O<sub>i</sub>-V<sub>Si</sub> in Si (elemental silicon) (charge +1, spin 1/2, about C2v symmetry, nucleus: Si with 4 Si at 2.35 Å, 3.86 Å from the atom with the most spin, mean of 2 alike) was studied in HSE06, where its net spin on the atom (in its Voronoi cell) equals 0.003 electrons and its net s spin on the atom (in its PAW sphere) equals 0.001 electrons.
Within PBEsol on HSE06 geometries, O<sub>C</sub>-B<sub>Si</sub> in 4H-carborundum [P6<sub>3</sub>mc] (4H polytype, charge 0, spin 1/2, on the hexagonal site of C and the quasi-cubic site of Si, about Cs symmetry, nucleus: Si with 4 C at 1.88 to 1.92 Å, 2.63 Å from the atom with the most spin) is found to have a net spin on the atom (in its Voronoi cell) of 0.037 electrons.
C on O's site next to interstitial F in monoclinic HfO2 [P21/c] (charge 0, spin 1/2, on the O site with 3 Hf at a mean 2.08 Å, about C1 symmetry, nucleus: F with 3 Hf at 2.17 to 2.45 Å and 1 O at 2.48 Å, part of the defect, 2.53 Å from the atom with the most spin) was studied in HSE06 (remark: a lower, rearranged state exists), where its net spin on the atom (in its Voronoi cell) equals 0.028 electrons, its net s spin on the atom (in its PAW sphere) equals 0.002 electrons and its net p spin on the atom (in its PAW sphere) equals 0.014 electrons.